Simulation summary

We ran HISS on Sr2TiPtO6 (I4/m) (remark: doubtful) and found that its hole effective mass mh* harmonically averaged over directions is 1.648 m₀.

When orthorhombic Bi2Se2ICl (Pmn21, orthorhombic) is calculated with WC, the hole effective mass mh* harmonically averaged over directions is 1.563 m₀.

We ran PBEsol on rhombohedral Mg3ZnC4N8 (R-3m, rhombohedral) (remark: doubtful) and found that its hole effective mass mh* harmonically averaged over directions is 0.901 m₀.

We ran MS-PBEl on monoclinic MnRhCl6 (C2, monoclinic) (remark: doubtful) and found that its hole effective mass mh* harmonically averaged over directions is 3.177 m₀.

When Ga4NP2Sb (Fmm2) is calculated with PBEsol (remark: doubtful), the hole effective mass mh* harmonically averaged over directions is 0.293 m₀.

When monoclinic Sc8Se6TeS5 (P2/m, monoclinic) is calculated with r2SCAN+D3(BJ), the hole effective mass mh* harmonically averaged over directions is 0.352 m₀ and the enthalpy of mixing ΔH_mix from the R-3m end members Sc4Se3Te3 and Sc4Se3S3 is 21.31 meV atom⁻¹.

We ran PBEsol+D3(BJ) on monoclinic AgAsO3 (C2/m, monoclinic) (remark: doubtful: the gap is so narrow that the bands may be inverted) and found that its hole effective mass mh* harmonically averaged over directions is 0.618 m₀.

When monoclinic AgInSTe (Cc, monoclinic) is calculated with r2SCAN, the hole effective mass mh* harmonically averaged over directions is 0.225 m₀.

We ran TASK on tetragonal BeCuAgCl4 (I-4, tetragonal) (remark: doubtful) and found that its hole effective mass mh* harmonically averaged over directions is 3.688 m₀.

We ran PBEsol+U on In2NbVO8 (I-4) and found that its hole effective mass mh* harmonically averaged over directions is 1.969 m₀.

When monoclinic Pb3Cd2S5 (C2/m, monoclinic) is calculated with PBEsol, the hole effective mass mh* harmonically averaged over directions is 0.256 m₀.

When orthorhombic Sr2CaMgCl8 (Immm, orthorhombic) is calculated with SCAN+rVV10, the hole effective mass mh* harmonically averaged over directions is 2.235 m₀ and the enthalpy of mixing ΔH_mix from the Cmmm end members SrCaCl4 and SrMgCl4 is 2.125 meV atom⁻¹.

We ran r2SCAN on orthorhombic Sr2TaNbO7 (Amm2, orthorhombic) (remark: doubtful) and found that its hole effective mass mh* harmonically averaged over directions is 2.812 m₀.

When triclinic Sb2SnTe3Se2 (P1, triclinic) is calculated with MS-B86bl, the hole effective mass mh* harmonically averaged over directions is 0.766 m₀.

We ran HSE06 on tetragonal MgAg2SiS4 (I-42m, tetragonal) and found that its hole effective mass mh* harmonically averaged over directions is 1.089 m₀.

When monoclinic Sr6IrRhC6P4N2 (Pm, monoclinic) is calculated with r2SCAN (remark: doubtful: the gap is so narrow that the bands may be inverted), the hole effective mass mh* harmonically averaged over directions is 0.817 m₀.